DFT results

r2SCAN run on amorphous In-Ga mixed oxide with a molar In-to-Ga ratio of 2:1, In atom (bonded to 5 O; 2.90 Å from the defect) at an O vacancy (charge +2; the missing O was bonded to 1 In and 2 Ga; nearest metals Ga at 2.6 Å, In at 2.7 Å, In at 2.9 Å, Ga at 2.9 Å and Ga at 3.5 Å) (remark: such values missed their lab check, which had only other elements; a learned potential made the glass; includes a lasting rearrangement of the glass; the sign means little, as η is near 1) finished: quadrupole coupling C_Q of ¹¹⁵In = 225 MHz, field-gradient asymmetry η = 0.91
HSE06 on r2SCAN geometries run on amorphous-phase In2O3, In atom (bonded to 6 O; 3.64 Å from the defect) at an O vacancy holding two H (charge +2; as one H on metal and a hydroxyl; the missing O was bonded to 3 In; nearest metals In at 2.2 Å, In at 2.3 Å, In at 2.4 Å, In at 3.2 Å and In at 3.2 Å) (remark: such values missed their lab check, which had only other elements; a learned potential made the glass) finished: quadrupole coupling C_Q of ¹¹⁵In = -216 MHz
HSE06 on r2SCAN geometries run on amorphous In-Zn mixed oxide with a molar In-to-Zn ratio of 5:1, In atom (bonded to 6 O; 3.83 Å from the defect) at an O vacancy (charge 0; the missing O was bonded to 4 In; nearest metals In at 1.9 Å, In at 1.9 Å, In at 2.3 Å, In at 2.4 Å and In at 3.8 Å) (remark: such values missed their lab check, which had only other elements; a learned potential made the glass; it may ionize in a larger cell) finished: quadrupole coupling C_Q of ¹¹⁵In = 94 MHz
r2SCAN run on amorphous In-Zn mixed oxide with a molar In-to-Zn ratio of 2:1, In atom (bonded to 6 O; to 5 O without the defect; 3.00 Å from the defect) at interstitial H (charge -1; as a hydroxyl; nearest metals Zn at 2.4 Å, Zn at 2.5 Å, In at 2.7 Å, In at 2.8 Å and In at 3.0 Å) (remark: such values missed their lab check, which had only other elements; a learned potential made the glass; metals trap two of the electrons, and in HSE06 such forms are almost never as stable as charge +1; includes a lasting rearrangement of the glass) finished: quadrupole coupling C_Q of ¹¹⁵In = -168 MHz, field-gradient asymmetry η = 0.30
LAK on r2SCAN geometries run on amorphous In-Ga-Zn oxide (In:Ga:Zn = 2:3:1), In atom (bonded to 4 O; 3.90 Å from the defect) at interstitial H (charge +1; as a hydroxyl; nearest metals Ga at 2.4 Å, Ga at 2.5 Å, Ga at 2.9 Å, Ga at 2.9 Å and In at 3.4 Å) (remark: such values missed their lab check, which had only other elements; a learned potential made the glass) finished: quadrupole coupling C_Q of ¹¹⁵In = -348 MHz